1. 8-formula-unit perovskite SrHfO3 cell containing 2 Er in place of Hf and 1 vacant O site, lowest-energy configuration found, zero stress, space group Pm: r2SCAN+rVV10 (remark: not checked against measurements) average Sr bond length 2.667 angstrom, shortest Sr–X bond (X = any bonded atom) 2.430 angstrom, effective CN of Sr atoms 7.5, largest Sr displacement magnitude u_max from ideal positions 0.28 angstrom, average Hf bond length 2.084 angstrom, shortest Hf–X bond (X = any bonded atom) 2.064 angstrom
2. (111)-oriented SrZrO3/BaZrO3 perovskite superlattice, m = 3 and n = 1 cation layers, stress σ = 0, P21: r2SCAN+rVV10 (remark: not checked against measurements) average Sr bond length 2.710 angstrom, shortest Sr–X bond (X = any bonded atom) 2.526 angstrom, effective CN of Sr atoms 8.2, largest Sr displacement magnitude u_max from ideal positions 0.17 angstrom, average Ba bond length 2.858 angstrom, shortest Ba–X bond (X = any bonded atom) 2.662 angstrom
3. Zr-substituted Ruddlesden-Popper Sr5Ti4O13 (2 Zr on Ti sites per 2 f.u.), lowest arrangement found, stress-free, space group Cc: r2SCAN+rVV10 (remark: not checked against measurements) average Sr bond length 2.704 angstrom, shortest Sr–X bond (X = any bonded atom) 2.463 angstrom, effective CN of Sr atoms 9.8, largest Sr displacement magnitude u_max from ideal positions 0.19 angstrom, average Ti bond length 1.959 angstrom, shortest Ti–X bond (X = any bonded atom) 1.906 angstrom